Computed values

r2SCAN+U predicts that tetragonal Ba3Mn2O6 (I4/mmm, tetragonal) has a F_vib(50 K) of 46 meV/atom, a F_vib(100 K) of 43 meV/atom, a F_vib(200 K) of 31 meV/atom, a F_vib(298 K) of 8 meV/atom, a F_vib(600 K) of -100 meV/atom and a F_vib(1000 K) of -302 meV/atom.
DFT (r2SCAN) predicts that RbSr(CO3)F (P-6m2) has a F_vib(50 K) of 75 meV/atom, a F_vib(100 K) of 72 meV/atom, a F_vib(200 K) of 56 meV/atom, a F_vib(298 K) of 32 meV/atom, a F_vib(600 K) of -76 meV/atom and a F_vib(1000 K) of -272 meV/atom.
DFT (r2SCAN) predicts that epsilon-Fe2N-type W2C has a F_vib(50 K) of 58 meV/atom, a F_vib(100 K) of 55 meV/atom, a F_vib(200 K) of 40 meV/atom, a F_vib(298 K) of 16 meV/atom, a F_vib(600 K) of -93 meV/atom and a F_vib(1000 K) of -293 meV/atom.
DFT (r2SCAN) gives cubic Dy2Tc2O7 (Fd-3m, cubic) a F_vib(50 K) of 64 meV/atom, a F_vib(100 K) of 62 meV/atom, a F_vib(200 K) of 53 meV/atom, a F_vib(298 K) of 35 meV/atom, a F_vib(600 K) of -54 meV/atom and a F_vib(1000 K) of -228 meV/atom.
DFT (r2SCAN) predicts that rhombohedral NaInSe2 (R-3m, rhombohedral) has a F_vib(50 K) of 23 meV/atom, a F_vib(100 K) of 17 meV/atom, a F_vib(200 K) of -7 meV/atom, a F_vib(298 K) of -42 meV/atom, a F_vib(600 K) of -196 meV/atom and a F_vib(1000 K) of -459 meV/atom.
r2SCAN+rVV10 predicts that ThPo2Br2 (C2/m) has a F_vib(50 K) of 14 meV/atom, a F_vib(100 K) of 5 meV/atom, a F_vib(200 K) of -29 meV/atom, a F_vib(298 K) of -75 meV/atom, a F_vib(600 K) of -261 meV/atom and a F_vib(1000 K) of -567 meV/atom.
r2SCAN+U predicts that Y4CoCr3O12 (P-1) has a F_vib(50 K) of 69 meV/atom, a F_vib(100 K) of 68 meV/atom, a F_vib(200 K) of 61 meV/atom, a F_vib(298 K) of 47 meV/atom, a F_vib(600 K) of -31 meV/atom and a F_vib(1000 K) of -191 meV/atom.
r2SCAN+rVV10 predicts that rhombohedral C8H12FeK2N12 (R-3, rhombohedral) has a F_vib(50 K) of 181 meV/atom, a F_vib(100 K) of 179 meV/atom, a F_vib(200 K) of 170 meV/atom, a F_vib(298 K) of 156 meV/atom, a F_vib(600 K) of 87 meV/atom and a F_vib(1000 K) of -47 meV/atom.